According to PBEsol, TaTiGe2Si2 [F222, no. 22] (shear strain of +3% between the [010] and [001] directions) has a N(E) within ~0.2 eV of E_F of 0.283 states/eV per atom, a strain energy of 3.669 meV per atom and a τ_shear of 2.633 GPa.
At the LDA level, ordered Sn0.5Si1.5GeC [P3m1, no. 156] shows a N(E) within ~0.2 eV of E_F of 0.199 states/eV per atom.